First-principles data

LaYCu2O4 (space group P2/m)
functional: HSE06 hybrid DFT
remark: doubtful: it includes the strain energy of another functional's geometry
energy relative to the composition-weighted average of LaCuO2 and YCuO2 in their R-3m forms: 16.94 meV per atom